Simulation summary

We ran MACE-MPA-0 (machine-learned potential) on Ti6InSn intermetallic [P-6m2] and found that its lowest zone-centre optic mode frequency (negative when imaginary) is 79.19 cm⁻¹.
When AuSH [P-1] is calculated with r²SCAN+D3(BJ), the lowest zone-centre optic mode frequency (negative when imaginary) is -25.12 cm⁻¹.
We ran PET-OMat-S (machine-learned potential) on Si3C [R-3m] and found that its lowest zone-centre optic mode frequency (negative when imaginary) is 89.51 cm⁻¹.
When the niobium platinum germanide NbPtGe [P63mc] is calculated with PET-OMAD-S (machine-learned potential), the lowest zone-centre optic mode frequency (negative when imaginary) is 82.26 cm⁻¹.
We ran DFT-r2SCAN on SrCaAu2Ga2 [P-3m1] (+1.5% uniaxial strain along [1-100], other dimensions held) and found that its lowest zone-centre optic mode frequency (negative when imaginary) is 56.37 cm⁻¹.
When Mo3Cr intermetallic [Immm] (-1% biaxial strain in the (001) plane) is calculated with SevenNet-0 (machine-learned potential), the lowest zone-centre optic mode frequency (negative when imaginary) is 105.5 cm⁻¹.
When SrMg2InSn intermetallic [I4mm] is calculated with DFT-r2SCAN, the lowest zone-centre optic mode frequency (negative when imaginary) is 73.11 cm⁻¹.
When TaMn4Ru [F-43m] is calculated with DFT-r2SCAN, the lowest zone-centre optic mode frequency (negative when imaginary) is 105.0 cm⁻¹.
We ran PET-OMAD-S (machine-learned potential) on BaSrAgBi intermetallic [F-43m] (+4.5% biaxial strain in the (111) plane, other dimensions held) and found that its lowest zone-centre optic mode frequency (negative when imaginary) is 33.86 cm⁻¹.
We ran DFT-r2SCAN on the molybdenum palladium nickel germanide MoPdNi2Ge2 [P4mm] and found that its lowest zone-centre optic mode frequency (negative when imaginary) is 97.09 cm⁻¹.
When Li2AcInSe3S [Cm] is calculated with PET-OMat-S+D3(BJ) (machine-learned potential), the lowest zone-centre optic mode frequency (negative when imaginary) is 66.76 cm⁻¹.
We ran r²SCAN+D3(BJ)-ATM on Na2HfCl4Br2 [I4/m] and found that its lowest zone-centre optic mode frequency (negative when imaginary) is -52.87 cm⁻¹, its ⟨ε∞⟩ is 2.962, its mean long-wavelength refractive index is 1.721 and its ne − no is 0.071.